With TM, we obtain for TaNb2Au6Ga3 (Cmmm) (remark: doubtful: it includes the strain energy of another functional's geometry) an energy relative to the composition-weighted average of NbAu2Ga and TaAu2Ga in their P4/mmm forms of -0.968 meV per atom.